Calculations on SrHfO3 perovskite with 2 Na on Sr sites and 1 oxygen vacancy per 8 f.u. (lowest arrangement found, stress-free, space group Pm, pseudocubic axes a ≤ b ≤ c) with PBEsol on r2SCAN+rVV10 geometries (remark: not checked against measurements) yield a site-averaged aa component of the Sr Born effective charge tensor of 2.44 e, a site-averaged b-axis Born effective charge of strontium of 2.42 e, a site-averaged BEC of Sr along c of 2.51 e, a site-averaged aa component of the Na Born effective charge tensor of 1.12 e, a site-averaged b-axis Born effective charge of sodium of 1.20 e and a site-averaged BEC of Na along c of 1.17 e.

With binary-encounter-Bethe (BEB) theory on G0W0 levels//ωB97X-D3(BJ), we obtain for gaseous HfCp2Br2 (name: dibromobis(cyclopentadienyl)hafnium) (remark: not checked against measurements) an electron-impact TICS at 70 eV of 37.2 Å², an electron-impact TICS at 100 eV of 35.5 Å², an electron-impact TICS at 200 eV of 27.4 Å², an electron-impact TICS at 500 eV of 15.7 Å² and an electron-impact TICS at 1000 eV of 9.45 Å².

Calculations on an O atom (bonded to 2 In and 2 Zn; 3.80 Å from the defect) at an O vacancy holding two H (charge +2; as one H on metal and a hydroxyl; the missing O was bonded to 4 In; nearest metals In at 2.1 Å, In at 2.3 Å, In at 2.3 Å, In at 2.6 Å and Ga at 3.5 Å) in amorphous mixed oxide of indium, gallium and zinc in the atomic proportions 3:1:2 with r2SCAN (remark: such values missed their lab check; a learned potential made the glass) yield a NQCC C_Q for ¹⁷O of 2.50 MHz and an EFG tensor asymmetry of 0.68.

Calculations on S on N's site near the interface of Si3N4 on the polar faces of GaN (3.9 Å into the GaN from interface 1, the Ga face, (0001), of GaN against Si3N4) with HSE06 (remark: one site in one model; shallow levels aren't counted) yield a thermodynamically stable charge state for all Fermi levels in the GaN gap of 1 e.

With RPBE, we obtain for O diffusion in the Ru bulk (remark: the same calculation in r2SCAN missed its lab check) an E(substitutional O) − E(most stable O state there) of 0.17 eV and a ΔE(O_i) relative to the most stable O state there of 0.00 eV.

Calculations on a pair made of a nitrogen vacancy and the hydrogen interstitial in β-silicon nitride [P63/m] (on the N site with 3 Si neighbours at a mean 1.73 Å, net spin 0 μB at charge +2 and 1 μB at charge +1) with HSE06 (remark: one charge is never the lowest (negative U); such barriers missed their lab check, and real ones can be far lower) yield an Eb,p (classical, CC diagram, q = +1 before capture) of 0.11 eV and a Marcus-theory energy barrier to hole capture, initial charge +1 of 0.15 eV.

Calculations on one Nb atom on free-standing monolayer 1H-WS2 with O in place of one S of the upper face with rev-vdW-DF2 on r2SCAN+rVV10 geometries (remark: the same calculation in r2SCAN+rVV10 missed its lab check) yield a penetration transition-state energy vs. free atom of 0.03 eV and a transition-state energy for passing through the sheet, relative to an adatom on the pristine sheet of 2.44 eV.

Calculations on a copper-on-gallium substitution in corundum-type gallium oxide (neutral, 2 unpaired electrons) with PBEsol yield a Cu self-force constant along the softest principal axis of 15.3 eV/Å², an on-site IFC of Cu (intermediate axis) of 17.5 eV/Å² and a largest eigenvalue of the on-site force-constant matrix of Cu of 17.5 eV/Å².

With PBE0-D3(BJ)//ωB97X-D3(BJ), we obtain for the gas-phase dissociative ionization e⁻ + SiMe3(NMe2) → SiMe3 + NMe2⁺ (rearranged) + 2 e⁻ (remark: not checked against measurements) a reaction threshold energy from thermochemistry at 0 K of 9.72 eV.

With PBEsol on r2SCAN geometries, we obtain for substitutional lanthanum on an molybdenum site in a-MoN (mean over sites) (remark: not checked against measurements; a learned potential made the glass) a substitution energy with bulk La and bulk Mo as reference states of -0.14 eV.

With HSE06-D3(BJ)//r2SCAN+rVV10, we obtain for the reaction Ga(OCH3)2* + F* + Si(CH3)3(OCH3)(g) → Ga(OCH3)3* + SiF(CH3)3(g) at a top Ga atom (originally bonded to 3 N and 3 F) on GaN(0001) with three F for every four top Ga atoms (1.40 nm² cell) (remark: not checked against measurements; a state may be metastable; the polar slab has an unscreened field) a reaction energy of ligand uptake of -0.61 eV.

Calculations on Hf on La's site next to a vacancy of La in hexagonal La2O3 [P-3m1] (charge -1, spin 1/2, about C1 symmetry, nucleus: La with 7 O at 2.38 to 2.79 Å, 2.57 Å from the atom with the most spin) with PBEsol on HSE06 geometries (remark: this charge is never the stable one; not fully relaxed) yield an atomic spin population (Voronoi partitioning) of -0.002 electrons.

With r2SCAN, we obtain for La migration by the vacancy mechanism in V2AlC [P63/mmc] (on Al's site, paired with a vacancy of Al) a μ(La) in the lowest-energy state of 0 μ_B, a relaxation volume Ω_rel of the lowest-energy state of 11.2 Å3, a shortest La-V distance in the lowest-energy state of 2.45 angstrom and a shortest La-Al distance in the lowest-energy state of 2.90 angstrom.

Calculations on the reaction SiH3CH3* → CH3* + SiH3* on Si-terminated tetragonal MoSi2(112) precovered with 19.4 Mo per nm² (1.24 nm² cell) with optB88-vdW//rev-vdW-DF2 (remark: the same calculation in rev-vdW-DF2 missed its lab check on clean surfaces' barriers; an adsorbed state may be short-lived; it may split as it lands) yield an activation energy (Ea) relative to the adsorbed reactant state of 0.56 eV.

Calculations on the splitting of surface-bound CoCl2 into surface-bound CoCl and Cl on the Co/Si-terminated (100) face of CoSi already carrying 6.8 CH3 adsorbates per square nanometer (1.17 nm² cell) with rev-vdW-DF2 (remark: this method missed its lab check on clean surfaces' barriers; the layer rearranges into a higher form than its reference, and a lower one may exist; the barrier may be too high, as the path starts above the reactants' lowest state) yield an activation energy (Ea) relative to the adsorbed reactant state of 0.76 eV and an Ea of the reverse step, with the products adsorbed apart as the reference of 0.97 eV.

With r2SCAN on HSE06 geometries, we obtain for a pair made of a beryllium-on-aluminum substitution and a carbon-on-nitrogen substitution in 2H-aluminum nitride (charge -1, spin 1/2, about C3v symmetry, nucleus: N with 4 Al at 1.88 to 1.93 Å, 3.02 Å from the atom with the most spin, mean of 3 alike) a ¹⁴N NQCC of 0.07 MHz and an atomic spin population (Voronoi partitioning) of 0.033 electrons.

Calculations on an O atom (bonded to 2 In and 1 Ga; 3.90 Å from the defect) at an O vacancy holding one H (charge -1; as H on metal; the missing O was bonded to 2 In and 2 Ga; nearest metals Ga at 2.3 Å, In at 2.3 Å, Ga at 2.5 Å, In at 2.7 Å and Ga at 2.8 Å) in amorphous indium gallium oxide with an atomic In:Ga ratio of 1:1 with r2SCAN (remark: such values missed their lab check; a learned potential made the glass; it may ionize in a larger cell; metals trap two of the electrons, and in HSE06 such forms are almost never as stable as charge +1) yield a NQCC C_Q for ¹⁷O of 6.15 MHz and an EFG tensor asymmetry of 0.19.

Calculations on the reaction Hf-O + H2 → Hf-H + H-O of one molecule with one Hf-O bond in amorphous phase of La2Hf2O7 (at the bond with the lowest transition state found) with r2SCAN on r2SCAN+rVV10 geometries (remark: barely checked against measurements; a learned potential made the glass; probably about 0.2 eV too low, to judge by coupled cluster on molecules; the search is unsure in glasses with a metal; the molecule may have easier ways to react) yield an activation energy relative to the molecule's lowest-energy state next to the bond of 0.12 eV.

With HSE06, we obtain for a pair made of a tin-on-hafnium substitution and the copper interstitial in m-hafnium oxide (charge 0, spin 1/2, about C1 symmetry, nucleus: O with 2 Hf at 2.02 to 2.10 Å and 1 Sn at 2.15 Å, 2.15 Å from the atom with the most spin) (remark: this charge is never the stable one) a p-projected spin magnetization within the atom's PAW sphere of 0.060 electrons.

With harmonic transition-state theory on RPBE//rev-vdW-DF2, we obtain for the reaction Ni(iPr-dad)2* → Ni(iPr-dad)* + iPr-dad* on Ni(111) (iPr-dad: 1,4-diisopropyl-1,4-diazabutadiene) (remark: the barrier may be far too high, as the path may not begin at the reactant's lowest pose; DFT didn't follow the whole path) a log10 of the backward rate constant in site⁻¹ s⁻¹ at 300 °C and unit coverages of -7.3 and a log10 of the reactive sticking probability at 300 °C of -27.6.

With rev-vdW-DF2, we obtain for an ordered monolayer of the phosphonic acid C2H7O3P (R-PO(OH)2 → RPO3H* + ½ H2, R = ethyl) on clean NiAl(110) (3.46 molecules per nm², 2 per cell) (remark: not checked against measurements) a reaction energy per molecule relative to the uncoated surface and gas-phase molecules (negative = favorable) of -2.40 eV, a reaction energy per unit area relative to the uncoated surface and gas-phase molecules (negative = favorable) of -8.3 eV/nm² and a work function of the bare surface of 4.91 eV.

Calculations on F on S's site in zinc-blende ZnS [F-43m] (with the pure elements as reservoirs) with HSE06 (remark: not checked against measurements) yield a defect formation energy at mid-gap of -0.95 eV, a preferred defect charge q with the electron chemical potential at mid-gap of 1 e, an E_f(q = +1, EF = E_VBM) of -2.64 eV and an E_f(q = -1, EF = E_VBM) of 2.63 eV.

Calculations on an O atom (bonded to 3 Ga; 3.37 Å from the defect) at interstitial H (charge +1; as a hydroxyl; nearest metals Ga at 2.3 Å, Zn at 2.5 Å, Ga at 2.7 Å, In at 2.7 Å and Ga at 3.0 Å) in amorphous mixed oxide of indium, gallium and zinc in the atomic proportions 3:2:1 with LAK on r2SCAN geometries (remark: such values missed their lab check; a learned potential made the glass) yield a NQCC C_Q for ¹⁷O of 5.51 MHz.

With PBEsol, we obtain for the zinc interstitial in zinc-blende boron nitride (neutral) (remark: from a small supercell, whose images affect the defect strongly) a Zn self-force constant along the softest principal axis of 24.6 eV/Å², an on-site IFC of Zn (intermediate axis) of 30.8 eV/Å² and a largest eigenvalue of the on-site force-constant matrix of Zn of 33.6 eV/Å².

Calculations on a single Nb adatom on Mo(100) with transition-state theory on RPBE with PBEsol's prefactor (remark: the same calculation in r2SCAN+rVV10 missed its lab check on barriers; the prefactor is assumed, and may be tenfold off) yield a rate constant kex(25 °C) per path for exchange with a surface atom of 2.5e-14 s⁻¹, a rate constant kex(100 °C) per path for exchange with a surface atom of 4.5e-09 s⁻¹, a rate constant kex(250 °C) per path for exchange with a surface atom of 0.0043 s⁻¹ and a rate constant kex(400 °C) per path for exchange with a surface atom of 9.0 s⁻¹.

Calculations on the etch step (*Si)3SiBr + H2O(g) + H2O(g) → (*Si)3Si(OH) + HBr(g) + H2O(g) (H2O replacing Br, with a second H2O as the proton's relay) on bromine-terminated silicon (111) with one Si-Br bond per top-layer atom (1.15 nm² cell) with transition-state theory on HSE06-D3(BJ)//r2SCAN+rVV10 with a CCSD(T) cluster correction (remark: r2SCAN+rVV10 missed its lab check on barriers) yield a log10(k/s⁻¹) for barrier crossing from the adsorbed state at 25 °C of -21.9, a log10(k/s⁻¹) for barrier crossing from the adsorbed state at 250 °C of -9.4 and a log10(k/s⁻¹) for barrier crossing from the adsorbed state at 600 °C of -2.9.

Calculations on the rupture of the silicon-silicon bond in SiH(OSiH3)2-SiH3 (a molecular model of native oxide on Si) on attack by the NH2O⁻ ion in water (3 further explicit waters, etchant at 1 mol/L, associative path) with r2SCAN-D4/SMD//B3LYP-D4 (remark: this method missed its lab check) yield a Gibbs free energy of activation ΔG‡ at 25 °C for the greatest climb from the reactants or any previously reached minimum of 30.9 kJ mol⁻¹ and a base-10 logarithm of the per-bond Eyring rate in s⁻¹ at 25 °C and an etchant concentration of 1 mol L⁻¹ of 7.4.

Calculations on a pair made of a fluorine-on-oxygen substitution and an antimony-on-germanium substitution in rutile germanium dioxide [P42/mnm] (charge 0, atom: Sb with 5 O at 2.02 to 2.16 Å and 1 F at 2.35 Å, part of the defect) with PBEsol ΔSCF on r2SCAN geometries (remark: such values missed their lab check, which had only other elements) yield a Sb 3d XPS chemical shift vs. Sb on the Ge site (q = +1) of -2.14 eV.

With r2SCAN+rVV10, we obtain for the etch step *Zn + *OH + HF(g) + H2O(g) → *Zn-F + H2O(g) + H2O(g) (HF turning OH into H2O, with H2O as the proton's relay) on hydroxylated wurtzite ZnO(0001) slab with 5.6 bridging OH per square nanometre (1.08 nm² cell) (remark: other bonds change too; the polar slab has an unscreened field; the saddle covers only a later part of the step) a dipole change Δμ per cell along the outward surface normal (TS minus starting surface) of -0.50 e Å.

Calculations on the gas-phase dissociation Ti(C5Me5)H3⁺ (rearranged) → Ti(C5Me5)H2⁺ + H with ωB97M-V//ωB97X-D3(BJ) (remark: not checked against measurements) yield a dissociation energy at 0 K of 1.88 eV.

With rev-vdW-DF2, we obtain for the surface reaction RhCl(CO)2_ads → Rh(CO)2_ads + Cl_ads on Rh(211) with 7.5 × 10¹⁴ cm⁻² of preadsorbed O (1.07 nm² cell) (remark: the barrier may be too high, as the path starts above the reactants' lowest state; the layer rearranges into a higher form than its reference, and a lower one may exist) a Rh-Cl separation at the saddle point for the dissociating bond of 3.06 angstrom, a ν‡ (magnitude of the imaginary frequency, fixed slab) of 19 1/cm, a net Bader charge on the adsorbate in the activated complex of -0.32 e and an E_ZPE(TS) − E_ZPE(IS) of -0.02 eV.

With RPBE, we obtain for Ag at the coherent interface of Ir(111) with Ru(0001) (one solute atom per 0.77 nm², matched at 1:1 surface cells, rotated by 0°, Ru strained by 0.5% and 0.5%) (remark: not checked against measurements; an idealized interface, with no sites tried inside the Ru) a solute binding energy at the most stable site relative to a substitutional site in bulk Ir, negative if bound of -0.10 eV.